formula & functional & remark & result \\
\hline
one Ar atom on free-standing graphene with a six-atom hole (one ring) whose 6 rim atoms each carry one H & transition-state theory on r²SCAN+rVV10 & not checked against measurements; rough, by a factor of ten or more; no tunnelling & log10 of the rate of crossing the barrier through the sheet in s⁻¹ (per opening, from the gas at 1 bar, 25 °C) -31.3; log10 of the prefactor for crossing the barrier through the sheet in s⁻¹ (per opening, from the gas at 1 bar, 25 °C) 5.6; log10 of the rate of crossing the barrier through the sheet in s⁻¹ (per opening, from the gas at 1 bar, 400 °C) -10.5; log10 of the prefactor for crossing the barrier through the sheet in s⁻¹ (per opening, from the gas at 1 bar, 400 °C) 5.8 \\
single Cl$_2$ molecule on suspended graphene with a one-ring hexavacancy whose 6 edge carbons are substituted by oxygen & transition-state theory on r²SCAN+rVV10 & not checked against measurements; rough, by a factor of ten or more; no tunnelling & log10 of the rate of crossing the barrier through the sheet in s⁻¹ (per opening, from the gas at 1 bar, 25 °C) -2.9; log10 of the prefactor for crossing the barrier through the sheet in s⁻¹ (per opening, from the gas at 1 bar, 25 °C) 4.1; log10 of the rate of crossing the barrier through the sheet in s⁻¹ (per opening, from the gas at 1 bar, 400 °C) 1.5; log10 of the prefactor for crossing the barrier through the sheet in s⁻¹ (per opening, from the gas at 1 bar, 400 °C) 4.6 \\
single H$_2$O molecule on a free-standing h-BN monolayer with a pore formed by removing one six-membered ring and passivating each of the 6 edge atoms with one H & transition-state theory on rev-vdW-DF2 on r²SCAN+rVV10 geometries & not checked against measurements; rough, by a factor of ten or more; no tunnelling & log10 of the rate of crossing the barrier through the sheet in s⁻¹ (per opening, from the gas at 1 bar, 25 °C) -8.3; log10 of the rate of crossing the barrier through the sheet in s⁻¹ (per opening, from the gas at 1 bar, 400 °C) -0.8 \\
one Ne atom on free-standing graphene with a divacancy whose 4 rim atoms are replaced by O & transition-state theory on r²SCAN+rVV10 & not checked against measurements; rough, by a factor of ten or more; no tunnelling & log10 of the rate of crossing the barrier through the sheet in s⁻¹ (per opening, from the gas at 1 bar, 25 °C) -38.3; log10 of the prefactor for crossing the barrier through the sheet in s⁻¹ (per opening, from the gas at 1 bar, 25 °C) 5.4; log10 of the rate of crossing the barrier through the sheet in s⁻¹ (per opening, from the gas at 1 bar, 400 °C) -13.7; log10 of the prefactor for crossing the barrier through the sheet in s⁻¹ (per opening, from the gas at 1 bar, 400 °C) 5.7 \\
single helium atom on a suspended graphene membrane with one six-membered ring removed and the 6 pore-rim atoms replaced by nitrogen & transition-state theory on r²SCAN+rVV10 & not checked against measurements; rough, by a factor of ten or more; no tunnelling & log10 of the rate of crossing the barrier through the sheet in s⁻¹ (per opening, from the gas at 1 bar, 25 °C) 6.2; log10 of the prefactor for crossing the barrier through the sheet in s⁻¹ (per opening, from the gas at 1 bar, 25 °C) 7.3; log10 of the rate of crossing the barrier through the sheet in s⁻¹ (per opening, from the gas at 1 bar, 400 °C) 7.0; log10 of the prefactor for crossing the barrier through the sheet in s⁻¹ (per opening, from the gas at 1 bar, 400 °C) 7.5 \\
one Xe atom on free-standing monolayer h-BN with a six-atom hole (one ring) whose 6 rim atoms each carry one H & transition-state theory on HSE06-D3(BJ) on r²SCAN+rVV10 geometries & not checked against measurements; rough, by a factor of ten or more; no tunnelling & log10 of the rate of crossing the barrier through the sheet in s⁻¹ (per opening, from the gas at 1 bar, 25 °C) -44.1; log10 of the rate of crossing the barrier through the sheet in s⁻¹ (per opening, from the gas at 1 bar, 400 °C) -16.3 \\
one Kr atom on free-standing monolayer h-BN with a triangular nine-atom hole (six B and three N) whose 9 rim atoms each carry one H & transition-state theory on rev-vdW-DF2 on r²SCAN+rVV10 geometries & not checked against measurements; rough, by a factor of ten or more; no tunnelling & log10 of the rate of crossing the barrier through the sheet in s⁻¹ (per opening, from the gas at 1 bar, 25 °C) 3.2; log10 of the rate of crossing the barrier through the sheet in s⁻¹ (per opening, from the gas at 1 bar, 400 °C) 5.0 \\